Calculated properties

Rh₅Ir₂Pt (I4/mmm); r²SCAN; average QTAIM atomic volume of Rh: 13.4 Å^3; average QTAIM atomic volume of Ir: 14.7 Å^3; average QTAIM atomic volume of Pt: 16.0 Å^3
NaSnBrF₂ (P2₁/m); r²SCAN; ΔEf: -2.18 eV per atom
C15 PuPt₂; r²SCAN; shortest Pt–Pt distance: 2.72 Å; dNN(Pu–Pt): 3.19 Å
divanadium pentoxide (P2₁/c); r²SCAN+rVV10; effective mass of holes at 32° to the ab-plane normal: 2.6 mₑ; hole eff. mass (32° from a): 10 mₑ; mh* along b: 11 mₑ
Sc₅ZnAl₄ (P4/mmm); r²SCAN; shear modulus: 48.6 GPa; E: 122 GPa; Poisson's ratio σ: 0.25; density: 3.47 g/cc; bulk modulus: 82.3 GPa; universal anisotropy index A^U: 4.7
NbPdAu (Pnma); r²SCAN; absorptive part of the interband relative permittivity at 0.5 eV: 27; absorptive part of the interband relative permittivity at 0.75 eV: 25; absorptive part of the interband relative permittivity at 1 eV: 33; absorptive part of the interband relative permittivity at 1.25 eV: 35; absorptive part of the interband relative permittivity at 1.5 eV: 33; absorptive part of the interband relative permittivity at 2 eV: 23
SrCu(TeO₃)₂ (C2/c); r²SCAN; B/G ratio: 2.17; longitudinal sound velocity vL: 3.95 km s⁻¹; transverse elastic wave velocity vt: 2.11 km s⁻¹; mean sound velocity vm: 2.36 km s⁻¹; TD: 276 K; κ_min: 0.70 W/(m K)
BaTeS₃ (Pna2₁); r²SCAN+rVV10; effective mass of electrons: 0.59 mₑ
Rb₂Sn₂SbAs (P3m1); r²SCAN+rVV10 shifted to the HSE06 gap; refractive index n (λ → ∞): 3.23; high-frequency relative permittivity: 10.4; real part of the complex refractive index at 589 nm: 3.87; optical anisotropy Δn in the long-wavelength limit: 0.340; refractive-index anisotropy at 589 nm: 1.239; optical absorption edge at 1 μm⁻¹ (direct transitions only): 0.58 eV
Sr₆Ga₅N (R3̄c); r²SCAN; mean atoms-in-molecules (AIM) charge on Sr: 1.29 e; mean atoms-in-molecules (AIM) charge on Ga: -1.14 e; mean atoms-in-molecules (AIM) charge on N: -2.03 e
LuCr₂Si₂ (I4/mmm); r²SCAN; EFG tensor eigenvalue Vzz for Lu: -6.14 ×10²¹ V/m²; Lu-site field-gradient asymmetry parameter: 0.00; Lu quadrupolar coupling constant CQ (absolute value): 518 MHz; frequency of the uppermost Lu NQR line: 111 MHz; EFG tensor eigenvalue Vzz for Cr: 2.70 ×10²¹ V/m²; Cr-site field-gradient asymmetry parameter: 0.00
Sr₂Mg₃AgSn₄ (P4̄m2); r²SCAN; ΔEf: -0.43 eV per atom